Simulation summary

Q: What does HSE03 give for orthorhombic Ta-Mo compound Ta3Mo (Immm) (in the Zr3Mo lattice)?
A: The lowest optical phonon at the zone centre (negative if imaginary) is 81.86 cm⁻¹.

Task: estimate the PBEsol result for RhNiCu2 (Pmm2).
Answer: density of states within about 0.4 eV of the Fermi level 1.159 states/eV per atom, spin polarisation near the Fermi level -13.20 %, highest zone-centre vibration of the computed cell 281.4 cm⁻¹ and largest spin moment on one atom 0.357 μB